First-principles data

| Crystal | Case | Method | Remark | Transition level above valence band of amorphous La2O3 (0/-2) [eV] |
|---|---|---|---|---|
| an O vacancy with added NH near the interface of amorphous La2O3 on amorphous SiO2 | 0.5 Å into the amorphous La2O3 from interface 1 | TASK | one site in one model; the passivant doesn't stay bonded at the defect; includes a wider rearrangement of the stack; its depth differs with its charge; the same calculation in HSE06 missed its lab check | 3.59 |